When the interface of Ge with InP is measured, the conduction band offset is 0.04 eV (Ge's edge is the higher, (110) face, amorphous Ge on InP(110), photoemission). When InP(110) (F-43m)/Ge(110) (Fd-3m) is calculated with r2SCAN+rVV10 with HSE06 band edges (remark: this method missed its lab check), the conduction band offset ΔEc (positive if lower in the substrate) is -0.20 eV.
We ran r2SCAN+rVV10 on ZrH2(101) (I4/mmm) grown on BaTiF6(11-20) (R-3m) (remark: this method failed a lab check: work of separation) and found that its W_sep is 0.82 J m⁻².